| formula | case | theory | remark | first-neighbour distance of the Ni atom [Å] |
|---|---|---|---|---|
| single Ni impurity in OSG (SiCOH) with a CH3/Si ratio of 1 | charge state +1, averaged over the lowest-energy site in each cell | r2SCAN | this method missed its lab check; the glass is a bond-switching model | 1.95 |